formula, space group, system, functional, computed maximum gap around the Fermi energy [eV], computed energy gap between occupied and unoccupied states [eV], experiment
CuYOSe, P4/nmm, "palladium-for-copper substitution, 1 out of 8", vdW-DF3-opt1, 1.031, 0.000, "undoped CuYOSe (P4/nmm): optical gap 2.58 eV (polycrystal, bulk sample)"